First-principles data

crystal & symmetry & theory & remark & electron effective mass [m_e] \\
\hline
BaP$_3$ & P2$_1$/c & rMS-RPBEl & doubtful & 0.82 \\